Simulation summary

Q: What does PBEsol ΔSCF on r²SCAN+rVV10 geometries give for a surface Rh atom (bonded to 9 Rh, and to Mg of the adsorbate; level with the adsorbate-free surface's top heavy atom; one of 3 alike) beside reacted MgCp2 (split into C5H5Mg (on Rh) and C5H5 (on Rh)) on Rh(111) (clean surface) (coverage = 1.01/nm2) (remark: its lab check passed, but had no case like this; other products may be lower)?
A: The binding energy of the Rh 3d5/2 photoemission line (zero at the Fermi level, calibrated using one measured line) is 306.79 eV and the binding energy offset of the rhodium 3d5/2 photoemission peak from the substrate's own peak is -0.43 eV.

Task: estimate the r2SCAN result for a Ga atom (neighbours O at 1.82, 1.86, 1.92, 1.99 and 2.21 Å; nearest metal Ga at 3.09 Å; 4.5 Å from the defect) at an O vacancy (charge +1; the missing O was bonded to 3 Ga; nearest metals Ga at 1.8 Å, Ga at 1.8 Å, Ga at 2.8 Å, Ga at 3.1 Å and Ga at 3.6 Å) in a-Ga2O3 (remark: not checked against measurements; a learned potential made the glass; this method's Ga and In couplings were 30 to 70% too small in two measured radicals; the isotropic part lacks core polarization; this form is never the stable one in HSE06).
Answer: Ga-69 isotropic HFCC 81.2 MHz, principal value of A(⁶⁹Ga) with the smallest magnitude 78.5 MHz, gallium-69 principal hyperfine parameter A of intermediate magnitude 78.8 MHz and largest-magnitude ⁶⁹Ga A-tensor principal component 86.2 MHz